bare Ir(111), ordered monolayer of the alkyne C12H5F17 (R-C≡CH → RCC* + ½ H2, R = 1H,1H,2H,2H-perfluorodecyl)
functional: r2SCAN+rVV10 on rev-vdW-DF2 geometries
remark: not checked against measurements; a thicker slab probably binds a little more strongly; a small difference, which magnifies errors
differential reaction energy per molecule from 2.24 to 2.62 molecules/nm² (negative = favorable): -3.4 eV
differential reaction energy per molecule from 2.62 to 3.14 molecules/nm² (negative = favorable): -2.9 eV

clean platinum (111) surface, ordered monolayer of the thiol C2H6S (R-SH → RS* + ½ H2, R = ethyl)
functional: optB88-vdW on rev-vdW-DF2 geometries
remark: not checked against measurements; a small difference, which magnifies errors
differential reaction energy per molecule from 3.75 to 4.28 molecules/nm² (negative = favorable): -1.5 eV
differential reaction energy per molecule from 4.28 to 5.00 molecules/nm² (negative = favorable): -1.3 eV

clean tantalum (110) surface, ordered monolayer of the phosphonic acid C8H19O3P (R-PO(OH)2 → RPO3H* + ½ H2, R = octyl)
functional: r2SCAN+rVV10 on rev-vdW-DF2 geometries
remark: not checked against measurements; a small difference, which magnifies errors
differential reaction energy per molecule from 3.72 to 4.35 molecules/nm² (negative = favorable): -3.2 eV
differential reaction energy per molecule from 4.35 to 5.21 molecules/nm² (negative = favorable): -3.7 eV

clean copper (100) surface, ordered monolayer of the phosphonic acid C11H26NO3P (R-PO(OH)2 → RPO3H* + ½ H2, R = 11-aminoundecyl)
functional: optB88-vdW on rev-vdW-DF2 geometries
remark: not checked against measurements; a small difference, which magnifies errors; at one density or more, a proton has passed between the heads, so the equation gives their average form
differential reaction energy per molecule from 4.51 to 5.26 molecules/nm² (negative = favorable): -3.1 eV

bare rutile SnO2(110), ordered monolayer of the carboxylic acid C12H22O2 (R-COOH → RCOO* + H*, R = undec-10-enyl, H* on a surface anion)
functional: rev-vdW-DF2
remark: not checked against measurements; sensitive to the slab's thickness; a small difference, which magnifies errors
differential reaction energy per molecule from 2.33 to 3.11 molecules/nm² (negative = favorable): -2.5 eV

clean rhodium (111) surface, ordered monolayer of the phosphonic acid C12H27O3P (R-PO(OH)2 → RPO3H* + ½ H2, R = dodecyl)
functional: optB88-vdW on rev-vdW-DF2 geometries
remark: not checked against measurements; a small difference, which magnifies errors
differential reaction energy per molecule from 4.02 to 4.60 molecules/nm² (negative = favorable): -3.2 eV

bare Ni(111), ordered monolayer of the phosphonic acid C18H39O3P (R-PO(OH)2 → RPO3* + H2, R = octadecyl)
functional: rev-vdW-DF2
remark: not checked against measurements; a small difference, which magnifies errors
differential reaction energy per molecule from 3.21 to 3.85 molecules/nm² (negative = favorable): 0.0 eV
differential reaction energy per molecule from 3.85 to 4.81 molecules/nm² (negative = favorable): -3.4 eV

bare GaN(10-10), ordered monolayer of the amine C8H19N (R-NH2 → RNH2*, R = octyl)
functional: r2SCAN+rVV10 on rev-vdW-DF2 geometries
remark: not checked against measurements; a small difference, which magnifies errors; at one density or more, protons moved, so the layer isn't quite the equation's product
differential reaction energy per molecule from 2.43 to 3.04 molecules/nm² (negative = favorable): -3.8 eV
differential reaction energy per molecule from 3.04 to 4.06 molecules/nm² (negative = favorable): -2.0 eV

clean RuAl(110) surface, ordered monolayer of the carboxylic acid C13H26O2 (R-COOH → RCOO* + ½ H2, R = dodecyl)
functional: BEEF-vdW on rev-vdW-DF2 geometries
remark: not checked against measurements; r2SCAN+rVV10's magnetism here may be an artefact; a small difference, which magnifies errors
differential reaction energy per molecule from 3.19 to 3.99 molecules/nm² (negative = favorable): -2.3 eV
differential reaction energy per molecule from 3.99 to 5.32 molecules/nm² (negative = favorable): -0.7 eV

alpha-phase Al2O3 with a clean exposed (0001) plane, ordered monolayer of the carboxylic acid C5H10O2 (R-COOH → RCOO* + H*, R = butyl, H* on a surface anion)
functional: rev-vdW-DF2
remark: not checked against measurements; a small difference, which magnifies errors
differential reaction energy per molecule from 2.56 to 3.41 molecules/nm² (negative = favorable): -2.4 eV

OH-terminated 4H-SiC(0001), one OH per outermost Si atom, ordered monolayer of the silanetriol C6H3F5O3Si (O-H* + R-Si(OH)3 → O-Si(OH)2R* + H2O, R = pentafluorophenyl)
functional: BEEF-vdW on rev-vdW-DF2 geometries
remark: not checked against measurements; on the hexagonally stacked one of this polytype's two terraces; the silanes aren't cross-linked; a small difference, which magnifies errors
differential reaction energy per molecule from 3.05 to 3.49 molecules/nm² (negative = favorable): 3.8 eV
differential reaction energy per molecule from 3.49 to 4.07 molecules/nm² (negative = favorable): 3.0 eV

bare wurtzite ZnO(10-10), ordered monolayer of the phosphonic acid C12H27O3P (R-PO(OH)2 → RPO3H* + H*, R = dodecyl, H* on a surface anion)
functional: rev-vdW-DF2
remark: not checked against measurements; a small difference, which magnifies errors; at one density or more, a proton has passed between the heads, so the equation gives their average form
differential reaction energy per molecule from 2.98 to 3.98 molecules/nm² (negative = favorable): -2.9 eV

bare monoclinic ZrO2(001), ordered monolayer of C6H6O (R-OH → RO* + H*, R = phenyl, H* on a surface anion)
functional: rev-vdW-DF2
remark: not checked against measurements; the surface may rebuild to a lower form; a small difference, which magnifies errors
differential reaction energy per molecule from 2.48 to 3.73 molecules/nm² (negative = favorable): -1.9 eV

clean rhenium (0001) surface, ordered monolayer of the thiol C4H10S (R-SH → RS* + ½ H2, R = butyl)
functional: BEEF-vdW on rev-vdW-DF2 geometries
remark: not checked against measurements; a small difference, which magnifies errors
differential reaction energy per molecule from 3.81 to 4.36 molecules/nm² (negative = favorable): -1.6 eV
differential reaction energy per molecule from 4.36 to 5.08 molecules/nm² (negative = favorable): -1.8 eV

clean NiAl(110) surface, ordered monolayer of the alkyne C20H38 (R-C≡CH → RCC* + ½ H2, R = octadecyl)
functional: BEEF-vdW on rev-vdW-DF2 geometries
remark: not checked against measurements; a small difference, which magnifies errors
differential reaction energy per molecule from 3.46 to 4.33 molecules/nm² (negative = favorable): -3.4 eV

bare tetragonal SrTiO3(001), SrO-ended, ordered monolayer of the alcohol C18H38O (R-OH → RO* + H*, R = octadecyl, H* on a surface anion)
functional: BEEF-vdW on rev-vdW-DF2 geometries
remark: not checked against measurements; a small difference, which magnifies errors
differential reaction energy per molecule from 3.30 to 4.95 molecules/nm² (negative = favorable): -2.0 eV

clean RuO2(110) surface, ordered monolayer of the phosphonic acid C12H27O3P (R-PO(OH)2 → RPO3H* + H*, R = dodecyl, H* on a surface anion)
functional: BEEF-vdW on rev-vdW-DF2 geometries
remark: not checked against measurements; r2SCAN+rVV10's magnetism here may be an artefact; a small difference, which magnifies errors; at one density or more, not every molecule is bonded to the surface; at one density or more, protons moved, so the layer isn't quite the equation's product; at one density or more, without spin, though the layer may be magnetic; at one density or more, a proton has passed between the heads, so the equation gives their average form
differential reaction energy per molecule from 3.40 to 5.10 molecules/nm² (negative = favorable): -1.5 eV

TiO2 (anatase, (101) surface, no adsorbates), ordered monolayer of the thiol C7H8S (R-SH → RS* + H*, R = benzyl, H* on a surface anion)
functional: optB88-vdW on rev-vdW-DF2 geometries
remark: not checked against measurements; a small difference, which magnifies errors; at one density or more, protons moved, so the layer isn't quite the equation's product
differential reaction energy per molecule from 2.58 to 3.45 molecules/nm² (negative = favorable): -1.3 eV
differential reaction energy per molecule from 3.45 to 5.17 molecules/nm² (negative = favorable): -0.7 eV

clean gold (111) surface, ordered monolayer of the alcohol C10H5F17O (R-OH → RO* + ½ H2, R = 1H,1H,2H,2H-perfluorodecyl)
functional: optB88-vdW on rev-vdW-DF2 geometries
remark: not checked against measurements; without the herringbone reconstruction; a small difference, which magnifies errors
differential reaction energy per molecule from 2.29 to 2.75 molecules/nm² (negative = favorable): -0.3 eV
differential reaction energy per molecule from 2.75 to 3.43 molecules/nm² (negative = favorable): -0.6 eV

bare hexagonal La2O3(0001), ordered monolayer of the carboxylic acid C5H10O2 (R-COOH → RCOO* + H*, R = butyl, H* on a surface anion)
functional: BEEF-vdW on rev-vdW-DF2 geometries
remark: not checked against measurements; a small difference, which magnifies errors; at one density or more, includes a rearrangement of the surface
differential reaction energy per molecule from 2.99 to 3.74 molecules/nm² (negative = favorable): -1.6 eV
differential reaction energy per molecule from 3.74 to 4.99 molecules/nm² (negative = favorable): -0.8 eV

clean molybdenum (110) surface, ordered monolayer of the alcohol C10H5F17O (R-OH → RO* + ½ H2, R = 1H,1H,2H,2H-perfluorodecyl)
functional: BEEF-vdW on rev-vdW-DF2 geometries
remark: not checked against measurements; a small difference, which magnifies errors
differential reaction energy per molecule from 2.38 to 2.86 molecules/nm² (negative = favorable): -2.6 eV
differential reaction energy per molecule from 2.86 to 3.58 molecules/nm² (negative = favorable): -2.1 eV

bare Al(111), ordered monolayer of the thiol C11H24S (R-SH → RS* + ½ H2, R = undecyl)
functional: optB88-vdW on rev-vdW-DF2 geometries
remark: not checked against measurements; a thicker slab binds a little more weakly; a small difference, which magnifies errors
differential reaction energy per molecule from 3.63 to 4.15 molecules/nm² (negative = favorable): -2.3 eV
differential reaction energy per molecule from 4.15 to 4.84 molecules/nm² (negative = favorable): -2.2 eV

clean TiN(100) surface, ordered monolayer of the phosphonic acid C12H24F3O3P (R-PO(OH)2 → RPO3H* + ½ H2, R = 12,12,12-trifluorododecyl)
functional: optB88-vdW on rev-vdW-DF2 geometries
remark: not checked against measurements; a small difference, which magnifies errors
differential reaction energy per molecule from 3.20 to 3.74 molecules/nm² (negative = favorable): -4.7 eV
differential reaction energy per molecule from 3.74 to 4.48 molecules/nm² (negative = favorable): -5.1 eV

clean ZrN(100) surface, ordered monolayer of the carboxylic acid C13H26O2 (R-COOH → RCOO* + ½ H2, R = dodecyl)
functional: r2SCAN+rVV10 on rev-vdW-DF2 geometries
remark: not checked against measurements; a small difference, which magnifies errors
differential reaction energy per molecule from 3.18 to 3.82 molecules/nm² (negative = favorable): -4.6 eV
differential reaction energy per molecule from 3.82 to 4.77 molecules/nm² (negative = favorable): -4.0 eV